Computed values

compound; space group; theory; cell volume per atom [A^3/atom]
AgAsTeO₆; P312; r2SCAN meta-GGA; 13